Computed values

We ran r2SCAN meta-GGA on Si: silicon with 1 C, 2 O and 1 H added, and 1 Si removed, structure d6726a and found that its total energy change from the initial state is -1.74 eV.